Computed values

Stillinger-Weber (force field) gives Zn<sub>4</sub>S<sub>2</sub>SeTe [No. 156] (+3% [0001] uniaxial strain) an energy difference ΔE with respect to the unstrained lattice of 5.874 meV/atom and a uniaxial stress (+ tensile, − compressive) of 2.660 GPa.
MACE-MPA-0 (machine-learned potential) gives SnZn<sub>2</sub>GeO<sub>6</sub> [No. 146] (+1.6% (0001) biaxial strain) an energy difference ΔE with respect to the unstrained lattice of 6.196 meV/atom and an average in-plane stress (tensile positive) of 5.648 GPa.
PET-MAD-S 1.6 (machine-learned potential) predicts that Al<sub>3</sub>PAsSb [No. 156] (-3% (0001) biaxial strain) has an energy difference ΔE with respect to the unstrained lattice of 19.63 meV/atom and an average in-plane stress (tensile positive) of -4.530 GPa.
LDA predicts that a freestanding sheet of PtZrS<sub>2</sub>Se<sub>2</sub> (under an in-plane biaxial strain of +0.75%) has an energy difference ΔE with respect to the unstrained lattice of 1.135 meV/atom and an average in-plane stress σ<sub>2D</sub> (+ tensile, − compressive) of 0.656 N/m.
BLYP predicts that 8H-silicon carbide ((0001) biaxial strain, ε<sub>∥</sub> = +3%, ε<sub>⊥</sub> = 0) has an energy difference ΔE with respect to the unstrained lattice of 30.21 meV/atom and an average in-plane stress (tensile positive) of 14.25 GPa.
MACE-MPA-0+D3(BJ) (machine-learned potential) gives GdKSeTe [No. 160] (+0.75% (0001) biaxial strain) an energy difference ΔE with respect to the unstrained lattice of 0.757 meV/atom and an average in-plane stress (tensile positive) of 0.501 GPa.
PET-OMAD-S (machine-learned potential) predicts that SbGa<sub>2</sub>P<sub>2</sub>As [No. 44] (-3% (100) biaxial strain) has an energy difference ΔE with respect to the unstrained lattice of 16.47 meV/atom and an average in-plane stress (tensile positive) of -4.008 GPa.
SevenNet-0 (machine-learned potential) gives Co<sub>6</sub>NbTa [No. 123] (+3% [001] uniaxial strain) an energy difference ΔE with respect to the unstrained lattice of 3.968 meV/atom and a uniaxial stress (+ tensile, − compressive) of 3.633 GPa.
PET-OMAD-S (machine-learned potential) gives TiSi<sub>2</sub>O<sub>6</sub> [No. 21] ((001) biaxial strain, ε<sub>∥</sub> = -3%, ε<sub>⊥</sub> = 0) an energy difference ΔE with respect to the unstrained lattice of 19.14 meV/atom and an average in-plane stress (tensile positive) of -6.748 GPa.
PBEsol gives GeSi<sub>2</sub> [No. 8] (-1% [010] uniaxial strain) an energy difference ΔE with respect to the unstrained lattice of 0.978 meV/atom and a uniaxial stress (+ tensile, − compressive) of -1.519 GPa.
PET-OMAD-S (machine-learned potential) predicts that ZnCdS<sub>2</sub> [No. 156] (+3% [11-20] uniaxial strain) has an energy difference ΔE with respect to the unstrained lattice of 3.673 meV/atom and a uniaxial stress (+ tensile, − compressive) of 1.783 GPa.
PBE predicts that chalcopyrite beryllium silicon nitride [No. 122] (-1.2% [001] uniaxial strain) has an energy difference ΔE with respect to the unstrained lattice of 1.178 meV/atom and a uniaxial stress (+ tensile, − compressive) of -3.573 GPa.